Computed values

amorphous phase of InGaZnO$_4$ (3 K/ps quench), O atom (bonded to 1 In, 2 Ga and 1 Zn; to 1 In, 1 Ga and 1 Zn without the defect; 3.26 Å from the defect) at interstitial H (charge -1; as a hydroxyl; nearest metals Ga at 2.4 Å, In at 2.7 Å, Ga at 2.7 Å, In at 2.9 Å and Ga at 3.2 Å) | LAK on r2SCAN geometries (remark: such values missed their lab check; a learned potential made the glass; it may ionize in a larger cell; metals trap two of the electrons, and in HSE06 such forms are almost never as stable as charge +1) | ¹⁷O quadrupole coupling C_Q (eQV_zz/h): -3.53 MHz